Computed values

DFT-HSE06 gives BaIn2Sb4 (barium indium antimonide) (space group Pnma, No. 62) a computed least direct gap of 0.65 eV and a computed band gap with spin-orbit coupling of 0.49 eV. Experimentally, it has a band gap of 0.1 eV (approximate). DFT-r2SCAN gives intermetallic Fe3Co4Ga (space group P4/mmm, No. 123) a density of 8.56 g/cm³, an energy above competing phases of 1 meV/atom, a cohesive energy of 4.71 eV/atom and a states at Fermi level of 0.17 per eV per atom.